DFT results

Within r²SCAN, the Ga-H pair (Ga_Al–H_i) in corundum (aluminium oxide) (charge +1, atom: Al with 6 O at 1.78 to 2.17 Å, 2.1 Å from the defect) is found to have an Al Bader charge q (ground state) of 2.52 e and a Bader charge difference Δq of Al (defective minus pristine crystal) of 0.00 e.

Within r²SCAN, the O-vacancy pair (O_N–V_Al) in aluminum nitride (charge -2) is found to have a mean QTAIM charge q(Al) of 3 atoms 2.3 Å from the centre of the defect of 2.42 e, a mean QTAIM charge q(N) of 2 atoms 2.7 Å from the centre of the defect of -2.32 e, a net Bader charge of one nitrogen atom located 2.8 Å from the centre of the defect of -2.34 e, a net Bader charge of one nitrogen atom located 3.2 Å from the centre of the defect of -2.40 e, a mean QTAIM charge q(Al) of 2 atoms 3.2 Å from the centre of the defect of 2.39 e and a mean QTAIM charge q(Al) of 2 atoms 3.3 Å from the centre of the defect of 2.40 e.

A surface Al atom (bonded to 6 Ni and 3 Al, and to F and S of the adsorbate; 0.1 Å above the adsorbate-free surface's top heavy atom) beside reacted SF4 (split into S (on Al and Ni), 2 × F (on Al and Ni) and 2 × F (on Al)) on bare NiAl(110) (coverage 1.08 per nm²) was studied in r2SCAN on r2SCAN+rVV10 geometries (remark: other products may be lower), where its ground-state QTAIM charge of Al equals 2.05 e and its Al Bader charge (core-hole state, incl. hole charge) equals 0.97 e.

A surface Al atom (bonded to 6 Ru and 4 Al, and to Al of the adsorbate; 0.1 Å below the adsorbate-free surface's top heavy atom) beside intact adsorbed AlMeCl2 on bare RuAl(110) (coverage 1.00 per nm²) was studied in r2SCAN on r2SCAN+rVV10 geometries (remark: at best metastable, as a reacted form is lower), where its ground-state QTAIM charge of Al equals 1.75 e and its Al Bader charge (core-hole state, incl. hole charge) equals 0.15 e.